{"formula": "H in Mo–1000 ppm Rh at 100 °C", "xc": "PBE", "migration energy [eV]": 0.119, "trap-site binding energy [eV]": 0.254}
{"formula": "Ti6CCl12", "sg": "R-3", "xc": "r²SCAN+rVV10", "magnetization M [μ_B/atom]": 0.00}
{"formula": "tungsten dioxydiiodide", "sg": "#44", "xc": "r2SCAN", "formation energy per atom [eV/atom]": -1.35}
{"formula": "SrMgOsO6", "sg": "#163", "xc": "HSE06", "calculated band gap [eV]": 2.39}